{"formula": "InSn2Se4", "sg": "I-42d", "case": "neutral In vacancy, 28-atom cell", "xc": "PBEsol", "mean outward shift of the defect site's first shell of neighbours [Å]": 0.362, "largest shift of a host atom [Å]": 0.476}
{"formula": "Na₂HgBr₄", "sg": "Cmmm", "case": "neutral point defect Hg_Na, 28-atom cell", "xc": "r2SCAN", "mean outward shift of the defect site's first shell of neighbours [Å]": 0.105, "largest shift of a host atom [Å]": 0.119}
{"formula": "Mo₅RuIrAl", "sg": "Pmm2", "case": "neutral point defect V_Ir, 32-atom cell", "xc": "r2SCAN", "mean outward shift of the defect site's first shell of neighbours [Å]": -0.046, "largest shift of a host atom [Å]": 0.056}
{"formula": "La2CrGa6", "sg": "Fm-3m", "case": "neutral La vacancy, 36-atom cell", "xc": "PBEsol", "remark": "not the ground state", "mean outward shift of the defect site's first shell of neighbours [Å]": -0.236, "largest shift of a host atom [Å]": 0.261}